Compound & Space group & System & Functional & Remark & Result \\
\hline
BCl3 adsorbed on amorphous Al2O3 with 7.2 OH per nm² & - & coverage 0.90 per nm², intact & r2SCAN+rVV10 & one small patch, and a learned potential made the glass; the surface is metastable, as it has a lower form; a bond of the surface opens & sum of the net atomic Bader charges over the adsorbate -0.03 e; ΔE$_{vac}$ on adsorption 0.83 eV \\
oxygen interstitial defect in amorphous In-Ga-Zn oxide of metal composition In:Ga:Zn = 1:1:2 & - & at a site where it rests at charge 0 as a peroxide ion, with O bonded to Ga at 2.14 Å, Zn at 2.16 Å, In at 2.22 Å, and O bonded to Ga at 1.91 Å, Zn at 2.10 Å, Zn at 2.11 Å & HISS & a learned potential made the glass; not checked against measurements, and a related check on crystals missed; a single hole may be bound too weakly; one site in one model & charge-state transition level (0/-) under the CBM 0.87 eV; charge-state transition level (-/2-) under the CBM 1.82 eV; charge-state transition level (0/-) referenced to the VBM 2.46 eV; charge-state transition level (-/2-) referenced to the VBM 1.51 eV \\
the gas-phase dissociation B(vinyl)Cl2 → BCl2 + C2H3 & - & - & r2SCAN-D4//ωB97X-D3(BJ) & not checked against measurements & ΔE$_{diss}$(0 K) 4.62 eV \\
pair of bare Mo(110) and, as its reference, amorphous SiO$_2$ with 4.1 OH/nm² & - & initial uptake of MoOF4 with no inhibitor, precursor at 10 Pa & transition-state theory on r2SCAN+rVV10 (no better than guessing on published processes) & this method missed its lab check on sticking probabilities; first steps on ideal surfaces, not a film's selectivity; one patch of a glass that a learned potential made; the slab has a lower form; this approach missed its lab check on selectivity; uptake on Mo(110) may be too high & decadic logarithm of the uptake rate ratio r(Mo(110))/r(SiO$_2$) at 250 °C 0.0; decadic logarithm of the uptake rate ratio r(Mo(110))/r(SiO$_2$) at 400 °C 0.5; decadic logarithm of the uptake rate ratio r(Mo(110))/r(SiO$_2$) at 550 °C 1.1 \\
V single atom on freestanding graphene with a one-hexagon pore whose 6 edge atoms are singly passivated by H & - & where it lands, in a periodic sheet of 72 atoms & r2SCAN+rVV10 & - & work function of the atom-bearing side 3.59 eV \\
perovskite SrTiO3 with 4 Ca for Sr in 8 formula units & - & one quasi-random cell, (110) film at 0% biaxial strain, space group Pm, pseudocubic axes a ≤ b, single domain at 0 K and fixed strain & PBEsol & the same calculation in r2SCAN+rVV10 missed its lab check; the perovskite cell's tilts and polarity may come from its cation order; a very soft mode makes the permittivity uncertain normal to the film; for one orientation of the dopants; the cell is polar, so this may be a frozen ferroelectric's response; omits the quantum motion that keeps real SrTiO3 non-polar & orientationally averaged static dielectric constant 221; through-thickness static relative permittivity 204; ε$_a$(0) 366; static relative permittivity along the b axis 40.0; static dielectric tensor component ε$_{cc}$ 256 \\
InGaZnO$_4$ & P2/m & point defect O$_\text{i}$, with its cations ordered, in its lowest form at each charge & DD-r2SCAN & not checked against measurements & ΔV$_{rel}$ (q = +1, E$_F$ = E$_V$) 13.4 Å^3; relaxation volume in charge state +1 with the Fermi level at the conduction band minimum 17.1 Å^3 \\
SiO2 on Si0.75Ge0.25(001) strained to Si & - & Ge vacancy (charge 0; 0.5 Å into the Si0.75Ge0.25 from the interface; nearest its centre are O at 1.5 Å, Si at 2.2 Å and Ge at 2.4 Å) in a stack & PBEsol on HSE06 geometries & atoms' shifts narrowly missed their lab check; one small model of the interface; the alloy is an ordered stand-in; atoms move off their sites & initial-state O 1s BE with the defect minus that without it, for one atom 3.8 Å from the defect center 0.07 eV; initial-state O 1s BE with the defect minus that without it, for one atom 3.9 Å from the defect center 0.07 eV; defect-induced Si 2p BE shift without final-state effects (one atom 3.9 Å from the defect center, lower signed value of the 2 site types there) -0.06 eV; defect-induced Si 2p core-level binding energy shift (initial-state approximation, single atom at 3.9 Å from the defect centre, higher-valued of 2 groups there) 0.01 eV; initial-state O 1s BE with the defect minus that without it, for one atom 4.0 Å from the defect center -0.12 eV \\
amorphous Si$_{46}$N$_{32}$C$_{26}$H$_{28}$ (SiCN:H, [H] = 21 at.%) & - & reaction Si-C + H2O → Si-OH + H-C of one molecule with one Si-C bond, at one 1.9 Å bond picked as typical, with the attacked Si bonded to 2 N and 2 C, and the leaving C to 2 H and 2 Si at angles of 107°, 110° and 112° to the bond & rev-vdW-DF2 on r2SCAN+rVV10 geometries & barely checked against measurements; the glass is a bond-switching model; this glass's gap and easiest reactions may be those of defects; probably about 0.2 eV too low, to judge by coupled cluster on molecules & transition-state energy relative to the gas-phase molecule and pristine glass 2.46 eV \\
4H-SiC & P63mc & Ca on C's site, on the 2b site with 4 Si neighbours at a mean 1.88 Å & r²SCAN & the spin is unsure & Ca local moment for q = +3 (PAW sphere) 0.07 μ_B; Ca local moment for q = +1 (PAW sphere) 0.13 μ_B; Ca local moment for q = -1 (PAW sphere) 0.15 μ_B \\
polar orthorhombic (Pca21) ZrO2 with Sc on 6.25% of the cation sites, compensating vacancies on 1.56% of the O sites and uncompensated vacancies on 1.56% of the O sites & - & stress-free, one quasi-random Zr30Sc2O62 cell, uniform polarization reversal with the polar and spacer layers swapping roles & HSE06 on r2SCAN+rVV10 geometries & not checked against measurements & ferroelectric switching barrier 34.1 meV per formula unit \\
SiCl$_2$I$_2$(a) → SiClI$_2$(a) + Cl(a) on the Si-terminated (112) face of the tetragonal polymorph of WSi$_2$ & - & - & harmonic transition-state theory on rev-vdW-DF2 & this method missed its lab check on barriers; an adsorbate has partly split; further bonds break past the saddle & log10 of the forward rate constant in s⁻¹ at 200 °C 4.0; log10 of the forward rate constant in s⁻¹ at 300 °C 5.5; log10 of the forward rate constant in s⁻¹ at 400 °C 6.6 \\